| formula | symmetry | system | functional | remark | result |
|---|---|---|---|---|---|
| HfZrO4 | Pc | Ta on Hf's site next to interstitial H, polar orthorhombic phase, Hf and Zr in alternate (001) planes, charge 0, atom: Zr with 7 O at 2.05 to 2.36 Å and 1 H at 2.15 Å, 2.2 Å from the defect | HSE06 ΔSCF on r2SCAN geometries | such values missed their lab check, which had only other elements | core-level Zr 3d binding-energy shift (relative to the perfect crystal) 0.02 eV |
| monoclinic hafnium(IV) oxide | P2₁/c | Nᵢ–Zr_Hf complex, charge +1, atom: Zr with 7 O at 2.12 to 2.23 Å and 1 N at 2.16 Å, part of the defect | HSE06 ΔSCF on r2SCAN geometries | such values missed their lab check, which had only other elements | core-level Zr 3d binding-energy shift (relative to Zr on Hf's site at charge 0) 0.01 eV |